compound  space group  method  result
Fr2NaAcF6  Fm-3m  r2SCAN  formation energy relative to the convex hull 36 meV/atom; volumetric mass density 6.36 g/cm^3; formation enthalpy with spin-orbit coupling -3.488 eV atom⁻¹
tetragonal VRuRh2  No. 123  r2SCAN  average partial charge on vanadium by Bader partitioning 1.26 e; average partial charge on ruthenium by Bader partitioning -0.26 e; average partial charge on rhodium by Bader partitioning -0.50 e
tetragonal La2ZrN2Se2  No. 139  r2SCAN + spin-orbit coupling  valence-band spin splitting 0.00 meV; spin-splitting parameter α of the valence band 0.00 eV Å; conduction-electron spin splitting 0.00 meV; CB spin-splitting coefficient α 0.00 eV Å
orthorhombic PtInS  No. 31  HSE06  calculated Eg^SOC 0.00 eV
hexagonal RbAs4O6I  No. 191  r2SCAN+rVV10  NN As–O separation 1.81 Å; NN Rb–O separation 3.13 Å; NN As–I separation 3.62 Å
Ti2PtZn2  I4/mmm  r2SCAN  average volume per atom 15 Å³/atom
ferberite (FeWO4)  -  r2SCAN+U  mh* (4° from c*) 4.8 m_e; mh* (4° from a) 35 m_e
tetragonal Ag2TaSe4  No. 111  r2SCAN+rVV10  EFG tensor eigenvalue Vzz for Ag -4.70 ×10²¹ V/m²; ηQ(Ag) 0.27; EFG tensor eigenvalue Vzz for Ta -4.96 ×10²¹ V/m²; ηQ(Ta) 0.00; Ta quadrupolar coupling magnitude 380 MHz; highest-frequency Ta NQR line 81.4 MHz
monoclinic Rb2PbUSe4  No. 10  r2SCAN+rVV10  net magnetization 0.0 μB/atom
tetragonal La2YP2  No. 127  r2SCAN+rVV10  average volume per atom 25 Å³/atom
tetragonal Ni7PtAs2  No. 139  r2SCAN  maximum spin moment within an atomic sphere 0.56 μ_B
rhombohedral Na2CaVCl6  No. 146  HSE06  calculated bandgap 4.4 eV